Calculations on NiP<sub>4</sub> in C2/c with HSE06 yield a calculated E<sub>g</sub> of 0.00 eV. With r2SCAN+rVV10, we obtain for Cs4TlSbCl12 in I41/amd a shortest Sb–Cl bond length of 2.40 angstrom, a shortest Tl–Cl bond length of 2.60 angstrom and a shortest Cs–Cl bond length of 3.48 angstrom. Calculations on LaMg2Cu2Sn2 in R-3m with r2SCAN yield a mean atoms-in-molecules (AIM) charge on La of 1.45 e, a mean atoms-in-molecules (AIM) charge on Mg of 1.49 e, a mean atoms-in-molecules (AIM) charge on Cu of -0.63 e and a mean atoms-in-molecules (AIM) charge on Sn of -1.58 e. Calculations on Ba5Sn2Bi in I4/mcm with r2SCAN yield a Bi 6s orbital occupancy per atom of 1.9, an occupied Bi 6s band centre relative to E<sub>F</sub> of -10.47 eV, a Bi 6p orbital occupancy per atom of 4.9 and an occupied Bi 6p band centre relative to E<sub>F</sub> of -1.99 eV.